Calculations on the reaction MoCl5 → MoCl4* + Cl* at a full inhibitor layer of butanethiol (bound by BuSH + OH* → C4H9S* + H2O; 4.1 per nm²), less one molecule per cell, on amorphous MoO₃ with 4.1 OH/nm² (model of the native oxide on Mo) (1.46 nm² cell) with rev-vdW-DF2//r2SCAN+rVV10 (remark: not checked against measurements; a product has no bond to the surface, and might desorb; a surface atom is drawn up, over an unknown barrier; may be too low, as electrons probably enter the slab's coarsely sampled conduction band; one patch of a glass that a learned potential made) yield a reaction energy (from the separated reactants to the adsorbed products) of -1.52 eV. With optB88-vdW//r2SCAN+rVV10, we obtain for the reaction [C4H10O3P]* + HfI4 → I* + [C4H10O3P]HfI3* at a full inhibitor layer of butylphosphonic acid (bound by BuPO3H2 → PC4H10O3* + ½ H2; 5.7 per nm²), less one molecule per cell, on bare Ru(0001) surface (1.57 nm² cell) (remark: not checked against measurements; a chelated product may be lower; the reference layer relaxed to a lower form) a reaction energy (from the separated reactants to the adsorbed products) of -1.79 eV. Calculations on the reaction [C6H4N3]* + HfCp(NMe2)3 → NMe2* + [C6H4N3]Hf(C5H5)(NMe2)2 (HfCp(NMe2)3 = (cyclopentadienyl)tris(dimethylamido)hafnium) at a full inhibitor layer of benzotriazole (bound by benzotriazole + OH* → C6H4N3* + H2O; 2.1 per nm²) on non-crystalline SiO₂ with 4.1 surface OH groups per square nanometer (1.45 nm² cell) with rev-vdW-DF2//r2SCAN+rVV10 (remark: not checked against measurements; one patch of a glass that a learned potential made; the separated products may be too high; the slab has a lower form) yield a reaction energy (from the separated reactants to the separated products) of -0.44 eV. Calculations on the etch step (*Ge)2GeCl2 → the surface without it + GeCl2(g) (GeCl2 leaving; once the site has reacted with 1 HCl) on Ge(100)-(2×1) passivated with one Cl per dimer atom (two per dimer) (1.28 nm² cell) with rev-vdW-DF2//r2SCAN+rVV10 (remark: not checked against measurements; includes the strain of a crowded layer) yield a reaction energy (to the adsorbed products, before desorption) of 0.44 eV. Calculations on the reaction Al(C2H5)2(EtCp)* → Al(C2H5)(EtCp)* + C2H5* on Al/Ir-terminated IrAl(110) with RPBE//rev-vdW-DF2 (remark: this method puts whole depositions too far uphill) yield a reaction energy (each species adsorbed separately) of -0.46 eV. With PBE0-D3(BJ) on r2SCAN+rVV10 geometries, we obtain for the reaction Si-O + HBr → Si-Br + H-O of one molecule with one Si-O bond in Si₂₂C₂₂O₃₃H₆₆ supercell representing low-k OSG (SiCOH) with one terminal methyl per Si (at one 1.65 Å bond picked for a low product, with the attacked Si bonded to 3 O and 1 C, and the leaving O to 2 Si at an angle of 128° to the bond) (remark: the same calculation in r2SCAN+rVV10 missed its lab check on reaction energies; the glass is a bond-switching model) a reaction energy (from the free gas and the empty glass, negative if favourable) of -0.32 eV. Calculations on the reaction F* + BF2* → BF3 (ligand's removal by a reducing agent's fragment; following BF3 → BF2* + F*; the grafted B is bonded to one Ir of the surface) on bare Ir(111) (1.02 nm² cell) with r2SCAN+rVV10 (remark: not checked against measurements) yield a reaction energy (to the separated products) of -0.52 eV, a reaction energy (to the adsorbed products, before desorption) of -0.85 eV and a desorption energy of the gaseous product of 0.33 eV. Calculations on the dissociation of adsorbed CH₃C(CH)OH into adsorbed CH₂C(CH)OH and H on Rh(111) with r2SCAN+rVV10//rev-vdW-DF2 (remark: not checked against measurements; the slab's lower magnetic state isn't used) yield a reaction energy (each species adsorbed separately) of -0.18 eV. Calculations on H₂O* + Cl* → HCl* + OH* on NiAl(110) (Al/Ni termination) with rev-vdW-DF2 (remark: not checked against measurements) yield a reaction energy (each species adsorbed separately) of 0.63 eV. Calculations on the dissociation of adsorbed CH₃CHCH₂ into adsorbed CH₃CHCH and H on Co(0001) with optB88-vdW//rev-vdW-DF2 (remark: not checked against measurements) yield a reaction energy (each species adsorbed separately) of 0.03 eV. Calculations on the reaction TiCpCl3* + H* → TiCl3* + CpH* on N/Ti-terminated TiN(100) with r2SCAN+rVV10//rev-vdW-DF2 (remark: this method puts whole depositions too far uphill) yield a reaction energy (each species adsorbed separately) of 0.20 eV. Calculations on the reaction Si-O + NH3 → Si-NH2 + H-O of one molecule with one Si-O bond in amorphous-phase Si₂N₂O (mean over 3 typical bonds) with rev-vdW-DF2 on r2SCAN+rVV10 geometries (remark: the same calculation in r2SCAN+rVV10 missed its lab check on reaction energies; a learned potential made the glass; at some sites the attacked bond doesn't fully break) yield a reaction energy (from the free gas and the empty glass, negative if favourable) of 1.42 eV.